[r²SCAN] P impurity at the (112̄2) symmetric tilt boundary with [11̄00] tilt axis in hexagonal close-packed Ru, Ru-site substitution at the site of greatest compression, GB area per solute 0.95 nm² (remark: this method missed its lab check): energy change on moving the solute from a substitutional site in bulk Ru to the segregation site = -0.13 eV